ZnGe (space group C2/m) / GGA-PBEsol / density of states N(E) averaged over approximately EF ± 0.2 eV 0.212 states/eV per atom / mean Fermi velocity ⟨vF⟩ 9.604 10⁵ m/s / unscreened plasma energy averaged over polarisation directions 5.818 eV / bulk resistivity × MFP, directional mean 16.42 10⁻¹⁶ Ω m²
ZrNiCuAl (space group F-43m), +1.5% biaxial strain parallel to (001), zero out-of-plane strain / HSE06 / density of states N(E) averaged over approximately EF ± 0.2 eV 0.292 states/eV per atom / mean Fermi velocity ⟨vF⟩ 5.058 10⁵ m/s / ΔE vs. the undeformed cell 6.341 meV/atom / mean in-plane normal stress in the tension-positive convention 4.536 GPa